DFT results

We ran DD-PBE0 on N on O's site in amorphous In-Ga oxide (In:Ga = 1:5) (at an O site originally bonded to Ga at 1.85 Å, Ga at 1.86 Å, In at 2.18 Å, Fermi level at the conduction band minimum, against ½N2 and ½O2) (remark: a learned potential made the glass; not checked against measurements, and a related check on crystals missed; one site in one model) and found that its ΔE_f (charge +1) is 5.71 eV and its ΔE_f (charge -1) is 3.47 eV.

When a Pt-for-Si substitution (Pt_Si) in alpha-quartz silica (net spin 1 μB at charge -1 and 0 μB at charge -2, in a metastable form at charge -2) is calculated with hybrid DFT (HSE06) (remark: such values missed their lab check), the lattice relaxation energy in charge state -1, starting from the relaxed structure of charge state -2 is 1.06 eV, the mean number of phonons emitted (Huang–Rhys factor) on relaxing in charge state -1 from the charge -2 geometry is 31, the accepting-mode phonon energy ħΩ for charge state -1, along the -1/-2 configuration coordinate is 26 meV, the lattice relaxation energy in charge state -2, starting from the relaxed structure of charge state -1 is 1.13 eV, the mean number of phonons emitted (Huang–Rhys factor) on relaxing in charge state -2 from the charge -1 geometry is 32 and the accepting-mode phonon energy ħΩ for charge state -2, along the -1/-2 configuration coordinate is 27 meV.

When a free-standing Hf0.5Zr0.5O2 slab (parent phase: monoclinic P21/c, orientation: (-111), cation layers: 5) (Hf and Zr in alternate planes, with 3 H2O taken up on each face per 44 Å² cell) is calculated with r2SCAN+rVV10 (remark: not checked against measurements), the ⟨d_bond⟩ in cation layer 1 from the surface (both faces averaged) is 2.143 Å, the ⟨d_bond⟩ in cation layer 2 from the surface (both faces averaged) is 2.133 Å and the ⟨d_bond⟩ in cation layer 3 from the surface (both faces averaged) is 2.133 Å.

When adsorbed Nb(CH3)2 on Si-terminated NbSi2(10-12) is calculated with RPBE//rev-vdW-DF2 (remark: the same calculation in rev-vdW-DF2 missed its lab check; a bond is so stretched that an adsorbate may be little more than its pieces), the ΔE_f (vs. Nb(s), CH4(g), H2(g)) is 1.30 eV.